Calculated properties

compound  symmetry  method  result
B2H6  P21/c  r2SCAN+rVV10  1D u_rms(B) at 298 K 0.229 Å; 1D u_rms(H) at 298 K 0.302 Å
post-perovskite MgGeO3  Cmcm  r2SCAN  1D u_rms(Mg) at 298 K 0.109 Å; 1D u_rms(Ge) at 298 K 0.057 Å; 1D u_rms(O) at 298 K 0.067 Å